Simulation summary

Cs2Mg2S3 [C2/m] | r2SCAN+rVV10 | formation energy: -1.58 eV/atom
Ag2CuGaZn [Imm2] | r²SCAN | resistivity times mean free path along worst axis: 12.0 ×10⁻¹⁶ Ω m²
ScTa(PO4)2(SO4) [Cc] | r²SCAN | nearest neighbours (S–O): 1.44 Å | nearest neighbours (P–O): 1.49 Å | nearest neighbours (Ta–O): 1.89 Å | nearest neighbours (Sc–O): 2.02 Å
O22Pr4Si4V5 [P-1] | r2SCAN+U shifted to the HSE06 gap | refractive index at 589 nm (at 34° from b): 1.66 | refractive index at 589 nm (at 12° from a): 1.98 | refractive index at 589 nm (nearly perpendicular to the ab plane): 2.02
Ba3Ge3Zn [C2/m] | r²SCAN | field gradient Vzz (Zn): -2.63 ×10²¹ V/m² | field gradient's asymmetry (Zn): 0.47 | quadrupole coupling size (Zn): 7.75 MHz | highest NQR line (Zn): 2.23 MHz
La2OPt2Sc2 [I4/mmm] | r²SCAN | states at the Fermi level per eV per atom of its element (La 5d): 0.90 | states at the Fermi level per eV per atom of its element (La 4f): 0.086 | states at the Fermi level per eV per atom of its element (Sc 3d): 0.67 | states at the Fermi level per eV per atom of its element (Pt 5d): 0.12 | states at the Fermi level per eV per atom of its element (O 2p): 0.024
Pd2ScSi [Pnma] | r²SCAN | mean interband ε2 from 800 to 2500 nm: 32
Sc2InAlC [P4/mmm] | r²SCAN | field gradient Vzz (C): 1.65 ×10²¹ V/m² | field gradient's asymmetry (C): 0.00
MgNbPd4 [C2/m] | r²SCAN | mean Bader basin volume (Mg): 5.5 Å³ | mean Bader basin volume (Nb): 13.5 Å³ | mean Bader basin volume (Pd): 18.6 Å³
Sr6PdPt [R-3] | r²SCAN | absorption of a small sphere in water (400 to 700 nm): 55 μm²/μm³ | absorption of a small sphere in water (700 to 1350 nm): 7.6 μm²/μm³
MgOSc3 [Cmcm] | r²SCAN | interband ε2 (3 eV): 6.7 | interband ε2 (5 eV): 5.1
Cr2Na3P3S12 [P21/c] | r²SCAN | energy above hull: 0.0 meV/atom | cohesive energy: 3.61 eV/atom | density: 2.25 g/cm³
ZnBrCl [Cmc21] | HSE06 | calculated least direct gap: 4.97 eV | calculated band gap with spin-orbit coupling: 4.88 eV
Au2CaHf [P4/mmm] | r²SCAN | reflectance (450 nm): 39 % | reflectance (550 nm): 44 % | reflectance (633 nm): 48 % | reflectance (650 nm): 50 %
InMg6Pd [P4/mmm] | r²SCAN | reflectance (450 nm): 79 % | reflectance (550 nm): 78 % | reflectance (633 nm): 79 % | reflectance (650 nm): 80 %
Cl6InTlZr [P-31c] | r2SCAN+rVV10 | nearest neighbours (Zr–Cl): 2.48 Å | nearest neighbours (In–Cl): 3.12 Å | nearest neighbours (Tl–Cl): 3.16 Å